Calculated properties

Ni<sub>2</sub>AuAl (P4/mmm, tetragonal) by r2SCAN -> phonon-limited basal-plane resistivity at room temperature 24.88 μΩ·cm, 300 K lattice-scattering resistivity along c 18.20 μΩ·cm, λ<sub>e</sub>-ph 0.118, mean free path of electrons at room temperature 13.37 nm